Computed values

Within HISS, one Cl atom replacing one O atom in amorphous In-Ga-Zn oxide (In:Ga:Zn atomic ratio 1:1:2) (O site with initial bond lengths O–Zn = 1.93, 2.01, 2.11 Å and O–In = 2.08 Å) (remark: a learned potential made the glass; not checked against measurements; one site in one model; includes a lasting rearrangement of the glass) is found to have an O vacancy filling energy relative to ½Cl₂ (q = 0 empty, q = +1 filled, E_F at the CBM, negative if exothermic) of -1.46 eV.
one F atom replacing one O atom in amorphous In-Ga-Zn oxide (In:Ga:Zn atomic ratio 2:3:1) (fourfold-coordinated O site, originally 1.91 Å from Ga, 1.95 and 1.98 Å from two Zn, 2.20 Å from In) was studied in HSE (remark: a learned potential made the glass; not checked against measurements; one site in one model; a lower form of another sort isn't counted), where its O vacancy filling energy relative to ½F₂ (q = 0 empty, q = +1 filled, E_F at the CBM, negative if exothermic) equals -3.93 eV and its O vacancy filling energy relative to ½F₂ (q = +2 empty, q = +1 filled, E_F at the CBM, negative if exothermic) equals -4.90 eV.